Calculated properties

PBEsol on rescaled r2SCAN geometries predicts that an unsupported 1.27-nm-thick nanosheet with (110) faces, made of ZrAl₃ (I4/mmm) (D0₂₃, 9 layers, double-sided Al termination, 300 K, conduction along [11̄1̄]) (remark: not checked against measurements) has a conductance per unit width in the ballistic limit (Fermi energy shifted by -0.2 eV) of 5.13 G₀/nm, a conductance per unit width in the ballistic limit (Fermi energy shifted by -0.1 eV) of 5.15 G₀/nm, a conductance per unit width in the ballistic limit (Fermi energy shifted by +0.1 eV) of 4.99 G₀/nm and a conductance per unit width in the ballistic limit (Fermi energy shifted by +0.2 eV) of 5.18 G₀/nm.